DFT results

r²SCAN run on TlSeO4 (R32) finished: O 2p PDOS per atom integrated over occupied states = 4.8, normalized first moment of the occupied O 2p projected density of states about the VBM = -2.45 eV
r²SCAN run on tetragonal V5RhGe2 (P-4m2) finished: smallest vanadium–vanadium separation d_min = 2.34 Å, nearest-neighbour bond length d(V–Rh) = 2.39 Å, nearest-neighbour bond length d(V–Ge) = 2.63 Å